Computed values

Si vacancy near the Si3N4/Si(111) interface, d = 4.6 Å into Si from interface 1, 4 bonded Si neighbours by DFT-HSE06 (remark: one site in one model; one charge is only metastable; a nearby site is lower; a lower state of another sort isn't counted; not converged with the cell's size; this method missed its lab check) => vertical charge transition level above the Si VBM (charge -1 → -2) 1.47 eV, Franck-Condon shift in the final state of the -1 → -2 charge transition 0.18 eV, vertical charge transition level above the Si VBM (charge -2 → -1) 0.94 eV, Franck-Condon shift in the final state of the -2 → -1 charge transition 0.35 eV, mass-weighted distortion ΔQ (-1/-2) 4.2 amu^½ Å